{"compound": "FePd", "space_group": "R-3m", "method": "PBEsol", "lattice constant a [Å]": 2.674, "lattice constant c [Å]": 12.86, "density [g/cm³]": 10.15, "mean distance to the nearest neighbour [Å]": 2.641, "shortest distance between two atoms [Å]": 2.641}
{"compound": "wurtzite ZnS", "space_group": "P63mc", "system": "(11-20) surface, 7.6 Å film", "method": "PBE+D3(BJ)", "electron affinity [eV]": 3.43, "observed": "ZnS (cubic, F-43m): electron affinity 3.9 eV (298 K)"}
{"compound": "AuPb2Sn2", "space_group": "Aea2", "method": "PBE", "lattice constant a [Å]": 6.944, "lattice constant b [Å]": 6.823, "lattice constant c [Å]": 11.98, "density [g/cm³]": 9.935, "mean distance to the nearest neighbour [Å]": 2.946, "shortest distance between two atoms [Å]": 2.843}
{"compound": "YAl4N5", "space_group": "C2/m", "method": "PBEsol", "energy of formation [eV per atom]": -1.29}
{"compound": "Mg3SSe2(10-10) surface", "space_group": "P-3m1", "system": "9.8 Å thick film", "method": "r2SCAN", "computed smallest direct gap [eV]": 1.092}
{"compound": "C14 ZrAl2", "space_group": "P63/mmc", "system": "neutral Zr vacancy, 36-atom supercell, Al-rich conditions", "method": "optB88-vdW", "remark": "doubtful: it includes the strain energy of another functional's geometry", "defect formation energy [eV]": 1.15}
{"compound": "CoRhAl6", "space_group": "P-6m2", "system": "Zn substituting for Al (next to 3 Rh), 1 in 24", "method": "PET-OMat-S (machine-learned potential)", "substitution energy [eV]": 0.29}
{"compound": "orthorhombic WP2(0 1 0) surface", "system": "16.8 Å thick film", "method": "PBE", "work function [eV]": 4.92}
{"compound": "Ge5Si(1 0 0) surface", "space_group": "I-4m2", "system": "H-passivated thin film, t = 6.1 Å", "method": "PBE", "electron affinity [eV]": 3.39}
{"compound": "TiNbSi4(1 1 0) surface", "space_group": "F222", "system": "6.2 Å thick film", "method": "PBEsol", "density of states within about 0.2 eV of the Fermi level [states/eV per atom]": 0.630}
{"compound": "WNbS2Se2", "space_group": "P3m1", "system": "P substituting for Se (next to 3 Nb), 1 in 8", "method": "LDA", "density of states within about 0.4 eV of the Fermi level [states/eV per atom]": 0.421}
{"compound": "GaAl4Sb5", "space_group": "Imm2", "system": "neutral Ga-on-Al antisite (site 1 of 2), 30-atom cell, from the pure elements", "method": "MACE-MPA-0 (machine-learned potential)", "defect formation energy [eV]": 0.01}
{"compound": "ordered Si0.5Ge0.5", "space_group": "P-3m1", "system": "Pb on the Ge site (site 2 of 3), 4.17% Pb doping", "method": "PBE", "lattice constant a [Å]": 3.962, "lattice constant c [Å]": 19.61, "mean distance from the doped site to its 4 nearest neighbours [Å]": 2.588, "change in volume per atom [%]": 1.445}
{"compound": "NiAl5(1 0 0) surface", "space_group": "C2/m", "system": "20.0 Å thick film", "method": "LDA", "density of states within about 0.2 eV of the Fermi level [states/eV per atom]": 0.378}
{"compound": "In2Ga3ScN6", "space_group": "Pm", "method": "HSE06", "computed band gap [eV]": 1.71}
{"compound": "CrCoS2Br2", "system": "sheet", "method": "HSE03", "electron affinity [eV]": 5.43}
{"compound": "BiSb3Se3Te3", "space_group": "P1", "system": "neutral Sb vacancy (next to 4 Se and 2 Te), 30-atom supercell, referenced to the pure elements", "method": "rev-vdW-DF2", "remark": "doubtful", "defect formation energy [eV]": 1.47}
{"compound": "ordered TiSi0.75Ge0.25", "space_group": "P2/m", "system": "Al on the Si site (site 2 of 3), -1% biaxial strain in the (001) plane (indexed on the ordered cell), 16.7% Al doping", "method": "RPBE", "density of states within about 0.4 eV of the Fermi level [states/eV per atom]": 0.642}
{"compound": "GeSiO4", "space_group": "Pc", "method": "HSE06@PBE", "computed widest gap near the Fermi level [eV]": 5.895, "computed gap between filled and empty levels [eV]": 5.895}
{"compound": "In7AlP2As6", "space_group": "Pm", "method": "r2SCAN", "computed widest gap near the Fermi level [eV]": 0.321, "computed gap between filled and empty levels [eV]": 0.321}
{"compound": "rock-salt InAs", "space_group": "Fm-3m", "system": "(001) surface, 8.6 Å film", "method": "PBE+D3(BJ)", "density of states within about 0.2 eV of the Fermi level [states/eV per atom]": 0.638}
{"compound": "Ni3Ga4", "space_group": "C2/m", "method": "r²SCAN+rVV10", "energy of formation [eV per atom]": -0.26}
{"compound": "Ti2ZrSSe5", "space_group": "P3m1", "system": "neutral Se self-interstitial, 36-atom supercell, referenced to the pure elements", "method": "PBE", "remark": "doubtful: it includes the strain energy of another functional's geometry", "defect formation energy [eV]": 2.63}
{"compound": "ordered CdS0.2Te0.8", "space_group": "Cm", "method": "Stillinger-Weber (force field)", "volume [Å³ per atom]": 32.0}
{"compound": "B27-TiB(0 0 1) surface", "system": "6.8 Å thick film", "method": "PBEsol", "work function [eV]": 3.70}
{"compound": "Ta2O5(0 1 0) surface", "space_group": "Cmmm", "system": "6.5 Å thick film", "method": "HSE06@PBE", "computed band gap [eV]": 3.83, "observed": "Ta2O5 (phase not stated): band gap 4.0 eV (n-type)"}
{"compound": "ZrWC", "space_group": "P3m1", "system": "Hf on the Zr site, substitution level 1/9", "method": "PBE", "lattice constant a [Å]": 3.140, "lattice constant c [Å]": 5.069, "mean distance from the doped site to its 3 nearest neighbours [Å]": 2.274, "change in volume per atom [%]": -0.241}
{"compound": "C54 TiSi2", "space_group": "Fddd", "system": "(010) surface, 10.2 Å film", "method": "PBEsol", "work function [eV]": 4.67, "observed": "TiSi2 (Fddd): work function 3.95 eV"}
{"compound": "In3Ga4P2As5", "space_group": "R3m", "system": "Te substituting for As (site 3 of 5), 20% Te", "method": "r2SCAN", "lattice constant a [Å]": 4.158, "lattice constant c [Å]": 72.72, "mean distance from the doped site to its 4 nearest neighbours [Å]": 2.782, "change in volume per atom [%]": 6.218}
{"compound": "WMo2Si6(0 0 1) surface", "space_group": "C222", "system": "6.6 Å thick film", "method": "optB86b-vdW", "work function [eV]": 4.40}
{"compound": "CsCl-type MnZn", "system": "Cd on the Zn site, substitution level 1/16", "method": "PBE", "substitution energy [eV]": 0.74}
{"compound": "vacancy-ordered double perovskite Cs2SnCl6(1 1 0) surface", "space_group": "Fm-3m", "system": "11.0 Å thick film", "method": "vdW-DF-cx", "ionization potential [eV]": 7.04}